With DFT-r2SCAN, we obtain for Zr5TiNi6BAs5 (No. 11) a mass per unit volume of 7.86 g/cm³, a cohesion energy of 5.42 eV/atom and a DOS(EF) of 0.521 per eV per atom.
Calculations on RbInTeSe (No. 69) with r²SCAN+rVV10 yield a mass per unit volume of 5.10 g/cm³ and a cohesion energy of 3.16 eV/atom.
Calculations on Ca9Pt6H (No. 148) with DFT-r2SCAN yield a mass per unit volume of 6.89 g/cm³, a cohesion energy of 4.34 eV/atom and a DOS(EF) of 0.364 per eV per atom.
Calculations on NiW2O7 (No. 13) with r²SCAN+U+rVV10 yield a mass per unit volume of 7.95 g/cm³ and an energy relative to competing phases of 70 meV/atom.
With DFT-r2SCAN, we obtain for Ca2SiS4 (calcium thiosilicate) (No. 227) a mass per unit volume of 2.50 g/cm³, an energy relative to competing phases of 195 meV/atom and a cohesion energy of 4.53 eV/atom.
Calculations on Fe2GeO5 (No. 62) with DFT-PBEsol yield a mass per unit volume of 4.48 g/cm³ and an energy relative to competing phases of 101 meV/atom.
Calculations on SrCa2(OH)F5 (No. 156) with DFT-r2SCAN yield a mass per unit volume of 3.50 g/cm³, an energy relative to competing phases of 63 meV/atom and a cohesion energy of 5.16 eV/atom.
With DFT-r2SCAN, we obtain for NaSrPd4Si4 (No. 99) a mass per unit volume of 6.04 g/cm³, an energy relative to competing phases of 80 meV/atom, a cohesion energy of 4.36 eV/atom and a DOS(EF) of 0.45 per eV per atom.
With DFT-r2SCAN, we obtain for Ba5Pt2Ga2O5 (I4/mmm) a mass per unit volume of 7.59 g/cm³, an energy relative to competing phases of 20 meV/atom, a cohesion energy of 5.11 eV/atom and a DOS(EF) of 0.12 per eV per atom.
Calculations on Cu2SiSe3 (Cc) with DFT-r2SCAN yield a mass per unit volume of 5.26 g/cm³, an energy relative to competing phases of 18 meV/atom and a cohesion energy of 3.70 eV/atom. Experimentally, it has a density of 5.237 g/cm³ (β, monoclinic, X-ray density).
Calculations on Ca4Ni3Rh3Ga2 (R-3m) with DFT-r2SCAN yield a mass per unit volume of 6.39 g/cm³, a cohesion energy of 4.14 eV/atom and a DOS(EF) of 0.605 per eV per atom.
Calculations on B1 indium mononitride with r²SCAN+rVV10 yield a mass per unit volume of 8.56 g/cm³, an energy relative to competing phases of 133 meV/atom and a cohesion energy of 3.74 eV/atom. Measurements on InN (P63mc) find a density of 6.81 g/cm³ (298 K). Measurements on InN (wurtzite, P63mc) find a cohesive energy of 3.99 eV per atom.
With DFT-r2SCAN, we obtain for Ca3Si2Te6 (P-31c) a mass per unit volume of 4.13 g/cm³, an energy relative to competing phases of 30 meV/atom and a cohesion energy of 3.73 eV/atom.
With DFT-r2SCAN, we obtain for Sc5ON4 (No. 87) a mass per unit volume of 4.38 g/cm³, an energy relative to competing phases of -1 meV/atom, a cohesion energy of 6.67 eV/atom and a DOS(EF) of 0.15 per eV per atom.
With DFT-r2SCAN, we obtain for Ca15Ti15Ru2O48 (No. 1) a mass per unit volume of 4.26 g/cm³, an energy relative to competing phases of 38 meV/atom and a cohesion energy of 6.39 eV/atom.
Calculations on Be4Si3C5 (No. 119) with DFT-r2SCAN yield a mass per unit volume of 2.92 g/cm³, an energy relative to competing phases of 87 meV/atom and a cohesion energy of 5.80 eV/atom.
Calculations on AuZn4 (I4/m) with r²SCAN+rVV10 yield a mass per unit volume of 10.57 g/cm³, an energy relative to competing phases of 39 meV/atom, a cohesion energy of 2.21 eV/atom and a DOS(EF) of 0.22 per eV per atom.
Calculations on Co2TeO6 (No. 150) with r²SCAN+U yield a mass per unit volume of 6.02 g/cm³.
With r²SCAN+U, we obtain for Y7Ni8TiOF39 (No. 3) a mass per unit volume of 4.02 g/cm³ and an energy relative to competing phases of 80 meV/atom.
Calculations on HoErTaB6 (P6mm) with r²SCAN+rVV10 yield a mass per unit volume of 10.06 g/cm³, an energy relative to competing phases of 6 meV/atom and a DOS(EF) of 0.18 per eV per atom.
Calculations on Pt4Si7 (No. 194) with DFT-r2SCAN yield a mass per unit volume of 9.25 g/cm³, an energy relative to competing phases of 22 meV/atom, a cohesion energy of 5.52 eV/atom and a DOS(EF) of 0.16 per eV per atom.
Calculations on GdAgMg8Hg22Te32 (No. 111) with r²SCAN+rVV10 yield a mass per unit volume of 6.72 g/cm³, an energy relative to competing phases of 33 meV/atom and a cohesion energy of 2.25 eV/atom.
With DFT-r2SCAN, we obtain for Ta2C (ditantalum carbide) (No. 186) a mass per unit volume of 14.96 g/cm³, an energy relative to competing phases of 43 meV/atom, a cohesion energy of 8.50 eV/atom and a DOS(EF) of 0.25 per eV per atom. As measured, Ta2C (hexagonal) has a density of 15.1 g/cm³ (298 K) and a cohesive energy of 8.58 eV per atom (atomization energy from thermochemical data at 298 K).
With DFT-r2SCAN, we obtain for Hf2Al4Si2C7 (No. 166) a mass per unit volume of 5.86 g/cm³, an energy relative to competing phases of 65 meV/atom, a cohesion energy of 6.40 eV/atom and a DOS(EF) of 0.14 per eV per atom.
With r²SCAN+rVV10, we obtain for sulvanite-type copper tantalum telluride a mass per unit volume of 7.12 g/cm³, an energy relative to competing phases of -70 meV/atom and a cohesion energy of 4.14 eV/atom.
Calculations on Cu2NiHfTe8 (P-3m1) with r²SCAN+rVV10 yield a mass per unit volume of 7.63 g/cm³, an energy relative to competing phases of 79 meV/atom, a cohesion energy of 3.58 eV/atom and a DOS(EF) of 0.70 per eV per atom.
Calculations on NaNiSi2O6 (No. 15) with DFT-r2SCAN yield a mass per unit volume of 3.78 g/cm³, an energy relative to competing phases of 46 meV/atom and a cohesion energy of 5.57 eV/atom.
Calculations on Hf11N15 (No. 12) with DFT-r2SCAN yield a mass per unit volume of 10.32 g/cm³, an energy relative to competing phases of 102 meV/atom, a cohesion energy of 7.20 eV/atom and a DOS(EF) of 0.31 per eV per atom.
Calculations on ScTi4N4 (P2/c) with DFT-r2SCAN yield a mass per unit volume of 4.95 g/cm³, an energy relative to competing phases of 17 meV/atom, a cohesion energy of 6.50 eV/atom and a DOS(EF) of 0.40 per eV per atom.
Calculations on Zn2Be3O5 (No. 36) with r²SCAN+rVV10 yield a mass per unit volume of 4.65 g/cm³, an energy relative to competing phases of 39 meV/atom and a cohesion energy of 5.37 eV/atom.
Calculations on Pb2Sc6N3S2 (No. 164) with DFT-r2SCAN yield a mass per unit volume of 5.88 g/cm³, an energy relative to competing phases of 100 meV/atom, a cohesion energy of 5.50 eV/atom and a DOS(EF) of 0.49 per eV per atom.
With DFT-r2SCAN, we obtain for Mg2B2O5 (P21/c) a mass per unit volume of 2.91 g/cm³, an energy relative to competing phases of -15 meV/atom and a cohesion energy of 6.18 eV/atom. In the lab, it shows a density of 2.91 g/cm³ (suanite).